Computed values

1. elementary step HCO* + * → CH* + O* on Ir(111): RPBE//rev-vdW-DF2 (remark: not checked against measurements) reaction energy at infinite separation of the adsorbed species -0.12 eV
2. Si, titanium on a lattice site, charge -1, spin 1/2, about D2d symmetry, nucleus: Si with 4 Si at 2.34 to 2.36 Å, 5.98 Å from the atom with the most spin, mean of 8 alike: PBEsol on HSE06 geometries (remark: sensitive to the k-mesh) spin density integrated over the atom's Voronoi cell 0.005 electrons
3. intermediate in the gas-phase ligand metathesis HfI4 + Al(CH3)2Cl → HfClI3 + Al(CH3)2I, spin singlet, original and newly formed bonds coexisting: PBE0-D3(BJ)//ωB97X-D3(BJ) (remark: not checked against measurements) relative enthalpy at 298 K (vs. separated reactants) -77.9 kJ mol⁻¹
4. saddle point of the gas-phase CH3C(O)OH + c-(OSiH2OSiH2OSiH2OSiH2) → CH3C(O)OSiH2OSiH2OSiH2OSiH2OH reaction, singlet path; second reactant: a molecular model of a siloxane ring of four Si; surface modeled: silica: ωB97X-D3(BJ) imaginary frequency magnitude 114 cm-1, Hirshfeld partial charge summed over the first reactant's atoms 0.04 e
5. [Fe(C2O4)2(H2O)2]- in aqueous media, octahedral, sextet, ligand bound by 4 carboxyl O; ligand, in any protonation state: oxalate: B3LYP-D4/C-PCM with no outer waters shortest Fe–O(carboxyl) bond length 1.991 Å, d_max(Fe–O_carboxyl) 2.009 Å, shortest bond distance between iron and an aqua ligand 2.115 Å, longest Fe–OH2 bond length 2.131 Å
6. dissociation of ScOF into ScO and F in the gas phase: CCSD(T)//ωB97X-D3(BJ) (remark: not checked against measurements) 0 K bond dissociation energy 6.04 eV
7. gaseous Se(SiMe3)Cl, name: chloro(trimethylsilyl)selenium: ωB97X-D3(BJ) Se–Si interatomic distance 2.296 Å, Se–Cl interatomic distance 2.172 Å, Cl–Se–Si valence angle 95 °
8. pristine Cu(111) against a methylated amorphous SiO2 model of SiOCH bearing 2.8 Si-CH3 and 1.4 OH groups per nm², initial uptake of TaCl5 after the inhibitor aniline (100 Pa; a full layer wherever it stays), precursor partial pressure 10 Pa: transition-state theory on r²SCAN+rVV10 (no better than guessing on published processes) (remark: this method missed its lab check on sticking probabilities; first steps on ideal surfaces, not a film's selectivity; one patch of a glass that a learned potential made; the limits are for a further step that takes 1 s or no time; the slab may have a lower form; this approach missed its lab check on selectivity; uptake on SiOCH is rough) lower bound on the base-10 logarithm of the uptake rate on Cu(111) relative to SiOCH at 400 °C -0.2, lower bound on the base-10 logarithm of the uptake rate on Cu(111) relative to SiOCH at 550 °C -2.3, log10(uptake rate on Cu(111) / uptake rate on SiOCH) at 400 °C, upper limit 2.0, log10(uptake rate on Cu(111) / uptake rate on SiOCH) at 550 °C, upper limit 2.5
9. O vacancy with added F near the interface of SiO2 on Si0.75Ge0.25(001) strained to Si, 1.8 Å into the a-SiO2 from interface 1: r²SCAN (remark: one site in one model; its depth differs with its charge; the same calculation in HSE06 missed its lab check) +1/0 CTL relative to the Si0.75Ge0.25 VBM 0.27 eV
10. bare C54-phase TiSi2(001), surface Si atom (bonded to Si and 4 Ti, and to Ta of the adsorbate; 0.1 Å below the adsorbate-free surface's top heavy atom; one of 2 alike) beside reacted TaCl5 (split into Cl4Ta (on Si and Ti) and Cl (on Ti)), coverage = 0.64/nm2: r²SCAN ΔSCF on r²SCAN+rVV10 geometries (remark: its lab check passed, but had no case like this; the thin slab distorts; the surface is metastable, as it has a lower form; other products may be lower) Si 2p3/2 BE (vs. EF, one-point calibration to experiment) 99.07 eV, binding energy offset of the silicon 2p3/2 photoemission peak from the substrate's own peak 0.10 eV, initial-state contribution to the Si 2p3/2 core-level shift relative to the substrate peak 0.06 eV, final-state term of ΔEB(Si 2p3/2) relative to the substrate peak 0.04 eV
11. antipolar orthorhombic (Pbca) HfO2 with Si on 6.25% of the cation sites, clamped to the polar phase's (111) plane at 0% biaxial strain, in its own lowest orientation, one quasi-random Hf30Si2O64 cell: r²SCAN+rVV10 effective CN of Si 4.6, mean bond length of silicon atoms 1.763 Å, effective CN of Hf 6.8, mean bond length of hafnium atoms 2.133 Å, effective CN of O 3.2, mean bond length of oxygen atoms 2.089 Å
12. peroxide defect formed by hole self-trapping (charge state +2) in a-Ga2O3, on atoms within a few Å of an O site of the highest valence state, which started with Ga bonds of 1.78, 1.92 and 1.94 Å, for EC − EF = 0, perfect film taken as zero: r²SCAN (remark: a learned potential made the glass; not checked against measurements, and a related check on crystals missed; one site in one model) E_form, charge state +2 3.99 eV